Calculated properties

pyrochlore Gd2Ru2O7 | r2SCAN+U | E_form -2.4 eV/atom
beta-CdP2 in P4_32_12, #96, Co_i | r2SCAN, against HSE06's band edges | donor CTL below the CB minimum 1.44 eV | acceptor ionization energy 1.79 eV | energy separation between the deepest defect level and the nearest band edge 0.70 eV
BaCaSi (barium calcium silicide) in Pnma, #62 | r2SCAN | cell volume per atom 33 Å3/atom
Sc9Mg3O2 (scandium magnesium oxide) in P-3m1, #164 | r2SCAN | magnetic moment 0.0 Bohr magnetons per atom
Y16TiMo15O48 (yttrium titanium molybdenum oxide) in P-1, #2 | r2SCAN+U | largest local moment 1.67 Bohr magnetons | magnetic polarization J 0.02 T | E(lowest non-FM order) − E(FM) -53 meV per magnetic atom
Ba24RhSn7O40 (barium rhodium tin oxide) in I-4, #82 | r2SCAN | largest local moment 1.35 Bohr magnetons | magnetic polarization J 0.03 T
Pd4ZnSi (palladium zinc silicide) in Pnma, #62, (103) face | RPBE | surface energy σ 1.1 J m-2
löllingite-type RuAs2 | r2SCAN+rVV10 | static dielectric constant κ 31
RbHoTe2 in R-3m | r2SCAN+rVV10 | E_form -1.6 eV/atom
Fe4Co8Ga3Si (iron cobalt gallium silicide) in R-3m, #166 | r2SCAN | E_form of the lowest-energy stoichiometric antisite pair -0.13 eV
chalcopyrite CuAlSe2 | derived from a search for surface states (r2SCAN) (remark: may differ on a face or cut of like energy) | semi-local surface gap normalised to the bulk value, Eg,surf/Eg,bulk 100 %
rhombohedral Ge4Sb2Te7, (0001) face | RPBE | adsorption energy of atomic oxygen at the GGA-RPBE level 1.94 eV | ΔE_ads(CO) at the RPBE level -0.01 eV | relative adsorption energy Ead(O) − Ead(CO) at the RPBE level 1.95 eV
Hf2PSe2 in R-3m, #166 | r2SCAN+D4 | layer exfoliation energy 15.8 meV/Å^2
intermetallic K2Hg7 in P-3m1, #164 | r2SCAN+rVV10 | E_form -0.2 eV/atom
beta-MgMoO4 in C2/m, (001) surface, slab: large | the study of adsorption in HSE06 (starting from r2SCAN's structures) | E_ads of CO (HSE06) -0.46 eV
intermetallic ThAu2 in P6/mmm, #191 | r2SCAN+rVV10 | magnetic moment 0.0 Bohr magnetons per atom
Fe3Co in P4/mmm, (311) surface | RPBE | surface energy σ 2.3 J m-2
FeIn12V3O28 (iron indium vanadium oxide) in Imm2, #44 | r2SCAN | largest local moment 2.17 Bohr magnetons | magnetic polarization J 0.00 T | E(lowest non-FM order) − E(FM) -2 meV per magnetic atom
Ba3LaO4 (barium lanthanum oxide) in C2/m, #12 | r2SCAN+rVV10 | E_form -2.9 eV/atom
ferroelectric KH2AsO4 | HSE06 | calculated energy gap 6.2 eV
intermetallic Fe3Co5 in Cmmm, #65, (010) face | r2SCAN | surface energy σ 2.5 J m-2
AgCuHgGeTe4 in I-4, #82, Ni_i | the study of a defect (r2SCAN, against HSE06's band edges) | formation energy of the defect with the Fermi level at mid-gap, under growth conditions that favour it 1.62 eV | interstitial E_f at EF = Eg/2 (elemental chemical potential) 1.12 eV
AgNiF3 (silver nickel fluoride) in Cmcm, #63 | r2SCAN | largest local moment 1.70 Bohr magnetons | magnetic polarization J 0.00 T | E(lowest non-FM order) − E(FM) -21 meV per magnetic atom
PbLaO (lead lanthanum oxide) in P4/nmm, #129 | r2SCAN | E_form -2.3 eV/atom